According to r²SCAN50, AlGa<sub>4</sub>N<sub>3</sub>O<sub>3</sub> [Pmm2] has a ΔH<sub>mix</sub> relative to Al<sub>5</sub>N<sub>3</sub>O<sub>3</sub> (Pmm2) and Ga<sub>5</sub>N<sub>3</sub>O<sub>3</sub> (Pmm2) of 40.99 meV per atom.